First-principles data

4-layer stack of InSe in AbbA BccB AbbA BccB stacking, sites lettered from the bottom, anions in capitals, doped by two symmetric gates, carriers at 300 K, atoms held fixed | LDA (remark: not checked against measurements) | fraction of the 2DHG in layer 3 from the bottom at sheet density p$_s$ = 1×10¹³ cm⁻²: 0.34 | fraction of the 2DHG in layer 4 from the bottom at sheet density p$_s$ = 1×10¹³ cm⁻²: 0.17 | fraction of the 2DHG in layer 1 from the bottom at sheet density p$_s$ = 0.3×10¹³ cm⁻²: 0.16 | fraction of the 2DHG in layer 2 from the bottom at sheet density p$_s$ = 0.3×10¹³ cm⁻²: 0.34 | fraction of the 2DHG in layer 3 from the bottom at sheet density p$_s$ = 0.3×10¹³ cm⁻²: 0.35 | fraction of the 2DHG in layer 4 from the bottom at sheet density p$_s$ = 0.3×10¹³ cm⁻²: 0.16
4 ML WSe$_2$ with layer sequence (AbA)(BcB)(CaC)(AbA), sites lettered from the bottom, anions in capitals, doped by two symmetric gates, carriers at 300 K, atoms held fixed | LDA (remark: not checked against measurements) | fraction of the 2DHG in layer 3 from the bottom at sheet density p$_s$ = 1×10¹³ cm⁻²: 0.48 | fraction of the 2DHG in layer 4 from the bottom at sheet density p$_s$ = 1×10¹³ cm⁻²: 0.22 | fraction of the 2DHG in layer 1 from the bottom at sheet density p$_s$ = 0.3×10¹³ cm⁻²: 0.03 | fraction of the 2DHG in layer 2 from the bottom at sheet density p$_s$ = 0.3×10¹³ cm⁻²: 0.24 | fraction of the 2DHG in layer 3 from the bottom at sheet density p$_s$ = 0.3×10¹³ cm⁻²: 0.51 | fraction of the 2DHG in layer 4 from the bottom at sheet density p$_s$ = 0.3×10¹³ cm⁻²: 0.22